Crystal, System, Functional, Remark, Result
otherwise H-terminated Si(001)-(2×1), "reaction SnCl2(g) → SnCl2* (addition to dangling bonds; the Sn atom bridges the two sites) at the two atoms of one dimer (bare Si and bare Si), 2.36 nm² supercell", r²SCAN+rVV10, "its k-points omit Γ, so the gap may be too wide", slab HOMO energy vs. vacuum before reaction -5.15 eV; lowest unoccupied energy level of the starting slab with respect to vacuum -3.98 eV
amorphous SiO₂ surface with 4.1 fluorine atoms per square nanometer, "etch step (*O)2SiF2 + CF3(g) → (*O)SiF2(CF3) + *O• (CF3• breaking the Si-O back bond, from the Si side), initial bond lengths of one Si at the site: Si–F 1.56, 1.58 Å and Si–O 1.60, 1.61 Å, 1.61 Å bond cleaved, 1.45 nm² cell", r²SCAN+rVV10, "one edge is a state of the slab's back; one patch of a glass that a learned potential made; one site of one small amorphous model; the surface is metastable, as it has a lower form", slab HOMO energy vs. vacuum before the reaction step -8.84 eV; pre-reaction lowest unoccupied energy level of the slab with respect to vacuum -2.35 eV